Calculated properties

- rubidium lithium chromium iodide Rb$_{2}$LiCrI$_{6}$, (10$\bar{1}$0)-oriented film, ≈14-Å-thick layer with the outermost I substituted by Br, indices in the ordered crystal's lattice basis: DFT-PBEsol calculated energy band gap 1.2 eV
- calcium silver oxide CaAgO$_{2}$ (space group C2/m): DFT-r2SCAN calculated energy band gap 0.0 eV